First-principles data

Compound & Symmetry & Case & Theory & Remark & Result \\
\hline
Al8Mo3 & C2/m & interstitial O next to a vacancy of Al, vacancy on the 4i Al site whose nearest neighbor is Al at 2.65 Å, cell with β = 101° & r2SCAN meta-GGA & not checked against measurements & E$_f$ − E$_f$,min for O sites, Al-rich limit bounded by zero native defect formation energy 3.09 eV; E$_f$ − E$_f$,min for O sites, Mo-rich limit bounded by zero native defect formation energy 0.54 eV; ΔE$_f$ relative to the most stable O site (midpoint chemical potentials) 1.19 eV \\
ScAl$_3$ & Pm$\bar{3}$m & pair made of an Al-site vacancy and O in an interstitial position ($\mathrm{V_{Al}}$–$\mathrm{O_{i}}$), in a hole beside the vacant site & GGA-PBEsol & not checked against measurements & E$_f$ − E$_f$,min for O sites, Al-rich limit bounded by zero native defect formation energy 1.44 eV; E$_f$ − E$_f$,min for O sites, Sc-rich limit bounded by zero native defect formation energy 0.40 eV; ΔE$_f$ relative to the most stable O site (midpoint chemical potentials) 0.83 eV \\